crystal  space group  case  functional  calculated VBM–CBM gap [eV]
MnFe₃Ni₂  P4mm  (110) surface plane, 4.0 Å thick  hybrid DFT (HSE06)  0.0
Sr₃Pd₂Ge₄  -  slab model of the (110) surface, slab thickness of about 8 Å, indexed in the ordered cell, Pd atoms nearest the surface replaced with Pt  hybrid DFT (HSE06)  0.0
Ti₂V₄W₃  P-3m1  -  vdW-DF-C09  0.0
BaNiSi  -  slab model of the (001) surface, thickness: approx. 8 Å, indexing: ordered cell  DFT (PBEsol)  0.0
MoReS₃Te  Pmn2₁  nanosheet, 4 ML  MS-B86bl  0.0
FeCo₂Ni  P4mm  (110) surface plane, 7.0 Å thick  HISS  0.0
SrMg₂Ag₄  -  slab model of the (100) surface, slab thickness of about 11 Å, indexed in the ordered cell, Ag atoms nearest the surface replaced with Pd  DFT (r2SCAN)  0.0
TaW₂Mo₈  C2/m  -  hybrid DFT (HSE06)  0.0
Y₂ScAu  Imm2  -  MS-B86bl  0.0
Ta₃NbFe₄Co₄Ga₄  P-43m  -  DFT (PBEsol)  0.0
LaMn₃Ge₂  P6₃/mmc  -  hybrid DFT (HSE06)  0.0
KBiTe2  R-3m  (11-20) surface, 9.0 Å film  hybrid DFT (HSE06)  2.0
V₅RhPt₄  P4/mmm  (110) surface plane, 7.6 Å thick  AM05  0.0
Pt5Ni4Cu  P4/mmm  (110) surface, 3.8 Å film  hybrid DFT (HSE06)  0.0
Pd₃Ag₄  Immm  (100) surface plane, 5.6 Å thick  HSEsol  0.0
Cd2Hg2ZnS5  Cm  (010) surface, 8.1 Å film  HSE12s  2.3